Computed values

sphalerite-type ZnS(110) with a 2:1 mix of molecular and dissociated (SH + H) H$_{2}$S, totaling one molecule per surface Zn, band of the S-H stretch of weakly hydrogen-bonded SH2 bonded to Zn (the lower in wavenumber of 2 such; one mode per cell) at the reacting site after the step S-H* + MoO2Cl2 → S-MoO2Cl* + HCl, 1.2 nm² supercell; r2SCAN+rVV10 (remark: the product may have lower forms); average length of the bonds undergoing the stretching vibration 1.364 angstrom; Cartesian IFC between the bonded atoms in the bond direction 21.0 eV/Å²; H···S hydrogen-bond length 2.43 angstrom
XeF$_{2}$ adsorbed on silicon (100)-(2×1) with one NH$_{2}$ and one H on every dimer, the NH$_{2}$ groups lined up on the same side of the row, coverage 0.85 per nm², reacted: split into Xe (unbound) and 2 × F (on Si), 2 Xe-F bonds opened; RPBE-D3//r2SCAN+rVV10 (remark: not checked against measurements; other products may be lower); ΔE$_{ads}$, reactive, from the gas phase (exothermic < 0) -6.32 eV